First-principles data

r²SCAN+U+rVV10 predicts that Ba$_{5}$SrNd$_{2}$Fe$_{4}$O$_{15}$ (Cc) has a bulk elastic modulus of 101 GPa.
r2SCAN meta-GGA gives Mn$_{3}$Co$_{4}$Pd (Amm2) a bulk elastic modulus of 161 GPa.
r2SCAN meta-GGA gives Cr$_{5}$AlC$_{4}$ (P6$_{3}$/mmc) a bulk elastic modulus of 174 GPa.
r2SCAN meta-GGA gives CsAg2Fe3F12 (P1) a bulk elastic modulus of 28 GPa.
r²SCAN+U+rVV10 predicts that Pb$_{9}$Ti$_{5}$O$_{28}$ (P$\bar{1}$) has a bulk elastic modulus of 162 GPa.
DFT (PBEsol) gives LiCo$_{3}$C (Pm$\bar{3}$m) a bulk elastic modulus of 205 GPa.
r2SCAN meta-GGA predicts that Mn7W2N9 (C2) has a bulk elastic modulus of 128 GPa.
r2SCAN meta-GGA predicts that TlCuMoSe$_{2}$S$_{2}$ (C2) has a bulk elastic modulus of 12 GPa.
r2SCAN meta-GGA gives Pt$_{2}$HgCd (P4/mmm) a bulk elastic modulus of 161 GPa.